[r²SCAN] (Ca, Nb):Hf₀.₅Zr₀.₅O₂, antipolar orthorhombic Pbca, Ca/(all cations) = 6.25%, Nb/(all cations) = 12.5%, zero stress, one Hf₁₃Zr₁₃Nb₄Ca₂O₆₄ special quasirandom structure (SQS) (remark: not checked against measurements): E − E_Pca2_1 = -10.8 meV per formula unit